r2SCAN gives Hf3Zr2FeSn3 (space group P63/mcm) a maximum local magnetic moment of 2.22 μB, a saturation magnetisation μ_0M_s of 0.07 T, an absolute value of the spin polarization at E_F of 8 % and an energy change from FM to the most stable non-FM ordering of 15 meV per magnetic atom.

r2SCAN+U predicts that CrCoLiO4 (space group Imma) has a maximum local magnetic moment of 2.35 μB, a saturation magnetisation μ_0M_s of 0.00 T and an energy change from FM to the most stable non-FM ordering of -3 meV per magnetic atom.

r2SCAN predicts that BeSc6P2 (space group P-62m) has a maximum local magnetic moment of 0.61 μB, a saturation magnetisation μ_0M_s of 0.42 T, an absolute value of the spin polarization at E_F of 55 % and an energy change from FM to the most stable non-FM ordering of 46.6 meV per magnetic atom.

r2SCAN gives TiNi6Al (space group P4/mmm) (remark: the magnetic order is undecided) a maximum local magnetic moment of 0.20 μB, a saturation magnetisation μ_0M_s of 0.07 T, an absolute value of the spin polarization at E_F of 74 % and an energy change from FM to the most stable non-FM ordering of 4 meV per magnetic atom.